{"compound": "NiSnO3", "space_group": "R3c", "system": "ion: O, by: vacancy, directions: 3", "method": "a learned potential (on structures that it relaxed and DFT didn't)", "ML-potential V_O diffusion barrier E_mig for transport in all three directions [eV]": 1.02}